Calculated properties

1. Hf$_{2}$N$_{2}$O [I4/mmm, No. 139], (1 0 1) surface plane, 11.2 Å thick film: HSE06@PBE calculated band gap 3.55 eV
2. Cd3ZnSe2S2 [Pmm2]: PBE formation energy -0.66 eV per atom